Computed values

Task: estimate the transition-state theory on rev-vdW-DF2//r2SCAN+rVV10 result for the reaction MoO2Br* + H2 → MoHO2* + HBr on SiOCH modeled as methylated amorphous SiO2 with 2.8 Si-CH3 and 1.4 OH groups per nm², following O-H* + MoO2Br2 → O-MoO2Br* + HBr (1.45 nm² surface unit cell, gas-phase pressure of 10 Pa) (remark: not checked against measurements; one patch of a glass that a learned potential made; the slab may have a lower form).
Answer: log10 of the net rate per site in s⁻¹ at 150 °C, ignoring competing reactions -14.7, log10 of the net rate per site in s⁻¹ at 250 °C, ignoring competing reactions -11.4, log10 of the net rate per site in s⁻¹ at 350 °C, ignoring competing reactions -9.1 and log10 of the net rate per site in s⁻¹ at 450 °C, ignoring competing reactions -7.5